{"compound": "MoCoB", "space_group": "Pnma", "system": "start: r²SCAN", "method": "G0W0@r2SCAN", "G0W0 quasiparticle lifetime of electrons 2 eV above the Fermi level [fs]": 6.5, "electron λ_inel (2 eV, G₀W₀) [nm]": 1.5, "G0W0 hole lifetime at 2 eV [fs]": 4.8, "hole λ_inel (2 eV, G₀W₀) [nm]": 0.9, "electron λ_inel (5 eV, G₀W₀) [nm]": 0.5}